Calculated properties

gaseous SiI(OMe)3
functional: PBE0-D3(BJ)
dipole moment of the molecule, μ: 0.40 D
HOMO energy level: -7.62 eV
calculated HOMO-LUMO energy gap: 7.38 eV
ZPE correction to the electronic energy: 342.0 kJ mol⁻¹
standard absolute molar entropy, 298 K: 461 J/(mol K)
strongest IR band position (harmonic): 1156 cm-1